Computed values

Q: What does DFT-r2SCAN give for MgZnSi in F-43m, no. 216?
A: The ε2^inter(3 eV) is 68 and the ε2^inter(5 eV) is 5.5.

Q: What does DFT-r2SCAN give for CaScB12 in P4/mmm, no. 123?
A: The ε2^inter(0.5 eV) is 8.9, the ε2^inter(0.75 eV) is 1.3, the ε2^inter(1 eV) is 1.7, the ε2^inter(1.25 eV) is 6.1, the ε2^inter(1.5 eV) is 3.8 and the ε2^inter(2 eV) is 5.6.